Computed values

At the r²SCAN level, S substituting for Si at the coincidence interface of tetragonal MoSi2(110) with TiN(001) (lowest-energy site, one solute atom per 1.06 nm², 6:12 surface unit cell match, twist angle 1.7°, TiN strain 2.7% and -3.8%) (remark: an idealized interface, with no sites tried inside the TiN) shows a minimum S-Mo distance from the solute of 2.47 Å, a minimum S-Ti distance from the solute of 2.55 Å, a minimum S-Si distance from the solute of 2.60 Å, a minimum S-N distance from the solute of 3.19 Å, an atoms-in-molecules (AIM) charge of the S solute atom of -0.98 e and a V_Vor(S solute) of 14.3 Å3. According to r²SCAN, S at the Mo/TaN coincidence phase boundary, (110) plane of Mo against the N-terminated (0001) plane of WC-type TaN (lowest-energy site, one solute atom per 1.05 nm², 15:14 surface unit cell match, twist angle 0.4°, TaN strain 1.4% and -0.7%) (remark: an idealized interface, with no sites tried inside the TaN) has a minimum S-Mo distance from the solute of 2.35 Å, a minimum S-N distance from the solute of 2.66 Å, an atoms-in-molecules (AIM) charge of the S solute atom of -0.97 e and a V_Vor(S solute) of 14.6 Å3.